We ran PBE on Mo₃NbS₈ in P6̄m2, #187 (remark: doubtful: it includes the strain energy of another functional's geometry) and found that its ΔEf is -0.90 eV per atom.
When TaNbO₅ in I4mm, #107 is calculated with r2SCAN+rVV10 (remark: doubtful: it includes the strain energy of another functional's geometry), the ΔEf is -2.75 eV per atom.
We ran PBEsol on VNbO4 in I41md (spins ferromagnetic) and found that its ΔEf is -2.56 eV per atom.
We ran TPSS on AlB3N2P2 in Cm (remark: doubtful: it includes the strain energy of another functional's geometry) and found that its ΔEf is -0.44 eV per atom.
When Sc₂TaNbN₄ in P6̄m2, #187 is calculated with PBEsol (remark: doubtful: it includes the strain energy of another functional's geometry), the ΔEf is -1.84 eV per atom.
We ran r2SCAN on GaAlO₃ in R3m, #160 and found that its ΔEf is -2.09 eV per atom.
We ran PBEsol on Li₃RuC₄ in Immm, #71 and found that its ΔEf is 0.20 eV per atom.
We ran MACE-MPA-0 (machine-learned potential) on Zr₂SnGeO₈ in Cmm2, #35 and found that its ΔEf is -2.57 eV per atom.
We ran MACE-MPA-0 (machine-learned potential) on MgZnO2 in P3m1 (P3m1 order with 33% unlike pairs) and found that its ΔEf is -2.17 eV per atom.
When ZrHf₂Nb in Pmm2, #25 is calculated with PET-OMAD-S (machine-learned potential), the ΔEf is 0.11 eV per atom.
We ran LDA on YAlO3 in R-3c (remark: doubtful: it includes the strain energy of another functional's geometry) and found that its ΔEf is -3.71 eV per atom. In experiments on YAlO3 (perovskite, Pnma), the formation enthalpy is -3.7589 eV/atom (298 K).
When La₄PdZnO₈ in C2/m, #12 is calculated with PBEsol (remark: doubtful: it includes the strain energy of another functional's geometry), the ΔEf is -2.67 eV per atom.
We ran PBE on Ca₂BiNbO₆ in P4/mmm, #123 (remark: doubtful: it includes the strain energy of another functional's geometry) and found that its ΔEf is -2.07 eV per atom.
When NbSiC₂ in P3m1, #156 is calculated with PBE (remark: doubtful: it includes the strain energy of another functional's geometry), the ΔEf is 0.03 eV per atom.
We ran PBE on In₂AuSn in P3m1, #156 and found that its ΔEf is -0.04 eV per atom.
When SrCaZrTiO₆ in F4̄3m, #216 is calculated with PBEsol, the ΔEf is -3.26 eV per atom.
We ran rev-vdW-DF2 on Al₂PBr in P6̄m2, #187 and found that its ΔEf is -0.29 eV per atom.
When TiCr₃O₆ in R3, #146 is calculated with vdW-DF-cx (remark: doubtful: it includes the strain energy of another functional's geometry), the ΔEf is -2.38 eV per atom.
When Al3PAs2 in P3m1 is calculated with rSCAN (remark: doubtful: it includes the strain energy of another functional's geometry), the ΔEf is -0.68 eV per atom.
We ran PBE on Fe₄CoNi₃ in I4/mmm, #139 (remark: doubtful: it includes the strain energy of another functional's geometry) and found that its ΔEf is -0.03 eV per atom.
When Cs₃Sb₂I₉ in P3̄m1, #164 is calculated with PBE, the ΔEf is -1.04 eV per atom.
When Ge₂V₂Te₅ in P3̄m1, #164 (P-3m1 order with 43% unlike pairs) is calculated with vdW-DF-C09 (remark: doubtful: it includes the strain energy of another functional's geometry), the ΔEf is -0.09 eV per atom.
We ran PET-OMat-S (machine-learned potential) on FeNiCl₄ in C2/m, #12 (remark: doubtful: it includes the strain energy of another functional's geometry) and found that its ΔEf is -0.84 eV per atom.
When ZnNiTe2 in P-3m1 is calculated with PBEsol, the ΔEf is -0.12 eV per atom.
When Cd2Mg2S3Te in Pmmm is calculated with LDA, the ΔEf is -0.93 eV per atom.
When HfWCN in P3m1, #156 is calculated with PBEsol, the ΔEf is -0.80 eV per atom.
We ran rev-vdW-DF2 on FeNbS₂Te₂ in P6̄m2, #187 and found that its ΔEf is -0.33 eV per atom.
We ran PBE on DyFe₄Ni₅Au₂ in P4/mbm, #127 and found that its ΔEf is -0.13 eV per atom.
When Sc₂FeIr₅B₂ in P4/mbm, #127 is calculated with PBE, the ΔEf is -0.71 eV per atom.
We ran MACE-MPA-0 (machine-learned potential) on Mn₃Cu₃Sn₂ in P6̄m2, #187 and found that its ΔEf is 0.07 eV per atom.
When BaMn₂As₂ in I4/mmm, #139 (spins ferromagnetic) is calculated with PBE, the ΔEf is -0.59 eV per atom.
When LaTaCoAu in Amm2, #38 is calculated with MACE-MPA-0 (machine-learned potential), the ΔEf is -0.04 eV per atom.